{"compound": "CH3N3O2Se", "space_group": "P-1", "system": "at 8 GPa", "method": "PET-OMat-S+D3(BJ) (machine-learned potential)", "cell volume per atom [A^3/atom]": 9.3}
{"compound": "AsBrH4", "space_group": "P4/nmm, No. 129", "method": "r2SCAN+D3(BJ)", "cell volume per atom [A^3/atom]": 13.4}
{"compound": "AuCuK2Te2", "space_group": "C2/m, No. 12", "method": "DFT (LDA)", "cell volume per atom [A^3/atom]": 31.2}
{"compound": "HgPbSe2", "space_group": "P-4m2, No. 115", "method": "r2SCAN+rVV10", "cell volume per atom [A^3/atom]": 34.1}
{"compound": "HAlSeO5", "space_group": "C2/c", "method": "MACE-MPA-0 (machine-learned potential)", "cell volume per atom [A^3/atom]": 11.3}
{"compound": "Co6Ge6Hf", "space_group": "P6/mmm, No. 191", "system": "biaxially strained by +1.6% in the (10-10) plane", "method": "DFT-PBEsol", "cell volume per atom [A^3/atom]": 13.0}
{"compound": "CoGaRuTa", "space_group": "F-43m, No. 216", "method": "MACE-MPA-0 (machine-learned potential)", "cell volume per atom [A^3/atom]": 14.1}
{"compound": "TaNb7", "space_group": "I4/mmm", "method": "DFT-HSE06", "cell volume per atom [A^3/atom]": 17.9}